We ran DFT (LDA) on rhombohedral IrRh in R-3m, no. 166 and found that its D(E) averaged from about 0.4 eV below to about 0.4 eV above E_F is 1.172 states/eV per atom.
When the neutral Ni vacancy (VNi) (next to 2 Fe and 10 Ni) in tetragonal FeNi7 in I4/mmm, no. 139 (32-atom cell) is calculated with DFT-PBEsol, the D(E) averaged from about 0.4 eV below to about 0.4 eV above E_F is 1.185 states/eV per atom, the spin polarization P close to the Fermi level is -56.58 %, the net μ_spin per cell is 27.99 μ_B and the largest local spin magnetic moment μ_spin is 2.864 μ_B.
When a Ta atom occupying a Zr lattice site (TaZr) in triclinic Zr2WTiTe8 in P-1, no. 2 (1 in 6) is calculated with r2SCAN+SOC, the D(E) averaged from about 0.4 eV below to about 0.4 eV above E_F is 0.480 states/eV per atom.
When SrMo8C9 in Cc (middle pair) is calculated with DFT-r2SCAN, the D(E) averaged from about 0.4 eV below to about 0.4 eV above E_F is 0.442 states/eV per atom.
When neutral antisite Zn on the Y sublattice (ZnY) in tetragonal Y2AuZn7 in P-4m2, no. 115 (30-atom cell) is calculated with DFT-r2SCAN, the D(E) averaged from about 0.4 eV below to about 0.4 eV above E_F is 0.460 states/eV per atom.
When the neutral Ba vacancy (VBa) (18-fold site) in rhombohedral Ba3Cu3Si2 in R-3m, no. 166 (32-atom cell) is calculated with DFT-PBEsol, the D(E) averaged from about 0.4 eV below to about 0.4 eV above E_F is 0.372 states/eV per atom.
When Cu substituting for Ga in Ba3Ga2Al3 in P63/mmc (1 in 8) is calculated with DFT-HSE06, the D(E) averaged from about 0.4 eV below to about 0.4 eV above E_F is 0.350 states/eV per atom.
We ran r2SCAN+D3(BJ)-ATM on a neutral Ga interstitial in Ca2ZnGa4Al3 in P-4m2 (30-atom cell) and found that its D(E) averaged from about 0.4 eV below to about 0.4 eV above E_F is 0.243 states/eV per atom.
We ran DFT-HSE06 on monoclinic Hf2V2C3N in C2/m, no. 12 and found that its D(E) averaged from about 0.4 eV below to about 0.4 eV above E_F is 0.220 states/eV per atom.
When the neutral Fe vacancy (VFe) (next to 6 Fe, 3 Nb and 3 Y) in trigonal YNb3Fe8 in P3m1, no. 156 (36-atom cell) is calculated with DFT-PBEsol, the D(E) averaged from about 0.4 eV below to about 0.4 eV above E_F is 1.215 states/eV per atom, the spin polarization P close to the Fermi level is -6.18 %, the net μ_spin per cell is 20.6 μ_B and the largest local spin magnetic moment μ_spin is 1.407 μ_B.
When WC-type RuB is calculated with DFT-r2SCAN, the D(E) averaged from about 0.4 eV below to about 0.4 eV above E_F is 0.283 states/eV per atom.
We ran DFT-r2SCAN on a neutral Nb interstitial (Nb_i) in trigonal TaNbC2 in P31m, no. 157 (36-atom cell) and found that its D(E) averaged from about 0.4 eV below to about 0.4 eV above E_F is 0.454 states/eV per atom.
When tetragonal HfPt9Zn2 in P4/mmm, no. 123 is calculated with vdW-DF2, the D(E) averaged from about 0.4 eV below to about 0.4 eV above E_F is 0.819 states/eV per atom.
We ran HSE06+D3(BJ) on a Ti atom occupying a Hf lattice site (TiHf) (site 2 of 3) in trigonal Hf3ZrTaS10 in P3m1, no. 156 (1 in 9) and found that its D(E) averaged from about 0.4 eV below to about 0.4 eV above E_F is 0.200 states/eV per atom.
When an Au atom occupying an In lattice site (AuIn) (site 2 of 2) in rhombohedral In3Te4 in R-3m, no. 166 (1 in 12) is calculated with rev-vdW-DF2 (remark: doubtful), the D(E) averaged from about 0.4 eV below to about 0.4 eV above E_F is 0.343 states/eV per atom.
When the neutral Mo vacancy (VMo) (next to 1 Co, 10 Mo and 3 Ti) in monoclinic TiMo6Co in C2/m, no. 12 (24-atom cell) is calculated with DFT-r2SCAN, the D(E) averaged from about 0.4 eV below to about 0.4 eV above E_F is 0.836 states/eV per atom, the spin polarization P close to the Fermi level is 7.68 %, the net μ_spin per cell is 6.291 μ_B and the largest local spin magnetic moment μ_spin is 1.847 μ_B.